Computed values

We ran TASK on interstitial O near the interface of SiO₂ on the polar faces of GaN (0.2 Å into the GaN from interface 1, the Ga face, (0001), of GaN against SiO2, bonded to 4 Ga at charge +2, bonded to 3 Ga at charge -2) (remark: one site in one model; includes a wider rearrangement of the stack; the defect moves or rebonds away from this site; its depth differs with its charge; the same calculation in HSE06 missed its lab check) and found that its effective Hubbard correlation energy U of the defect at charge +1 is 0.11 eV.